Simulation summary

Ti5Si3 (#193), antisite titanium on the silicon sublattice by PBEsol + dilute-defect thermodynamics with r2SCAN vibrations (remark: not checked against measurements) → log₁₀ of the thermal-equilibrium defect concentration per lattice site at 400 °C at exact stoichiometry -10.7, log₁₀ of the thermal-equilibrium defect concentration per lattice site at 400 °C for an 0.2 at.% Si excess -23.6, log₁₀ of the thermal-equilibrium defect concentration per lattice site at 400 °C for an 0.2 at.% Ti excess -2.7
Pd2Al3 (#164), antisite aluminum on the palladium sublattice by PBEsol + dilute-defect thermodynamics with r2SCAN vibrations (remark: not checked against measurements) → log₁₀ of the thermal-equilibrium defect concentration per lattice site at 400 °C at exact stoichiometry -4.0, log₁₀ of the thermal-equilibrium defect concentration per lattice site at 400 °C for an 0.2 at.% Al excess -3.1, log₁₀ of the thermal-equilibrium defect concentration per lattice site at 400 °C for an 0.2 at.% Pd excess -5.0